DFT results

At the HSE06 hybrid DFT level, V_O near the a-Al2O3/a-InGa3Zn2O8 interface (0.7 Å into the amorphous Al2O3 from interface 1) (remark: one site in one model; one charge is only metastable; a lower structure may be missing; this method missed its lab check) shows a transition level above valence band of amorphous InGa3Zn2O8 (+2/+1) of 4.56 eV and a transition level above valence band of amorphous InGa3Zn2O8 (+2/0) of 3.95 eV.